Relaxed structures from a DFT study of the reaction SiH3N(CH3)2* → N(CH3)2* + SiH3* on Si-terminated tetragonal WSi2(112) precovered with 8.0 Cl per nm²

They can include metastable forms and reference structures, such as a clean host or a free molecule. Learned potentials proposed many of the starting structures, and made any amorphous part.

A slab (Cl10Si60W24), relaxed in rev-vdW-DF2 with the first 48 atoms held:
94
Lattice="12.8777 0 0 -3.2607 9.6582 0 0 0 25" pbc="T T F"
Si 3.079 3.092 6
Si 9.518 3.092 6
Si -0.154 6.311 6
Si 6.285 6.311 6
Si 3.051 9.531 6
Si 9.49 9.531 6
Si 5.51 2.3 6.67
Si 11.949 2.3 6.67
Si 2.276 5.519 6.67
Si 8.715 5.519 6.67
Si -0.957 8.739 6.67
Si 5.482 8.739 6.67
W 1.479 1.485 7.322
W 7.918 1.485 7.322
W 4.685 4.705 7.322
W 11.124 4.705 7.322
W 1.451 7.924 7.322
W 7.89 7.924 7.322
Si 3.887 0.671 7.973
Si 10.326 0.671 7.973
Si 0.654 3.89 7.973
Si 7.093 3.89 7.973
Si 3.86 7.109 7.973
Si 10.299 7.109 7.973
Si 3.085 3.098 8.643
Si 9.524 3.098 8.643
Si -0.148 6.317 8.643
Si 6.29 6.317 8.643
Si 3.057 9.537 8.643
Si 9.496 9.537 8.643
W 5.493 2.283 9.294
W 11.932 2.283 9.294
W 2.26 5.503 9.294
W 8.699 5.503 9.294
W -0.973 8.722 9.294
W 5.465 8.722 9.294
Si 1.462 1.468 9.946
Si 7.901 1.468 9.946
Si 4.668 4.688 9.946
Si 11.107 4.688 9.946
Si 1.435 7.907 9.946
Si 7.874 7.907 9.946
Si 3.893 0.676 10.616
Si 10.332 0.676 10.616
Si 0.66 3.896 10.616
Si 7.099 3.896 10.616
Si 3.866 7.115 10.616
Si 10.304 7.115 10.616
W 3.068 3.09 11.236
W 9.507 3.09 11.236
W 3.048 9.525 11.236
W 9.487 9.526 11.236
W -0.149 6.314 11.257
W 6.289 6.314 11.257
Si 2.278 5.512 11.873
Si 8.717 5.511 11.872
Si -0.954 8.764 11.882
Si 5.484 8.764 11.882
Si 5.506 2.286 12.007
Si 11.945 2.286 12.007
Si 1.444 1.477 12.813
Si 7.883 1.475 12.816
Si 4.67 4.676 12.774
Si 11.108 4.676 12.775
Si 1.438 7.901 12.791
Si 7.877 7.901 12.789
W 3.879 7.137 13.126
W 10.316 7.138 13.126
W 3.91 0.682 13.199
W 10.35 0.681 13.199
W 0.696 3.946 13.189
W 7.135 3.946 13.188
Si 3.076 3.09 13.818
Si 9.514 3.088 13.818
Si -0.204 6.285 13.834
Si 6.236 6.285 13.833
Si 3.069 9.492 13.835
Si 9.508 9.493 13.834
Si 2.394 5.553 14.477
Si 8.828 5.555 14.475
Si -0.865 8.723 14.506
Si 5.577 8.719 14.508
Si 4.657 1.436 15.46
Si 11.095 1.438 15.46
Cl -0.18 3.1 15.454
Cl 6.259 3.102 15.455
Cl 2.296 5.682 16.547
Cl 8.725 5.687 16.546
Cl -0.93 8.45 16.571
Cl 5.511 8.447 16.572
Cl 5.659 0.165 16.804
Cl 12.093 0.166 16.806
Cl 3.318 2.362 16.793
Cl 9.757 2.368 16.793
